| Formula | Case | Theory | Remark | log10 uptake rate on Mo(110) minus log10 uptake rate on SiOCH at 250 °C | log10 uptake rate on Mo(110) minus log10 uptake rate on SiOCH at 350 °C |
|---|---|---|---|---|---|
| bare Mo(110) surface versus a methylated amorphous SiO2 surface used to model SiOCH, with 2.8 Si-CH3 and 1.4 OH per nm² | initial uptake of bis(ethylcyclopentadienyl)ruthenium after the inhibitor pyridine (100 Pa; a full layer wherever it stays), 10 Pa precursor partial pressure | transition-state theory on r2SCAN+rVV10 (no better than guessing on published processes) | this method missed its lab check on sticking probabilities; first steps on ideal surfaces, not a film's selectivity; one patch of a glass that a learned potential made; the slab may have a lower form; this approach missed its lab check on selectivity; uptake on Mo(110) may be too high; uptake on SiOCH may be too high | 3.6 | 2.1 |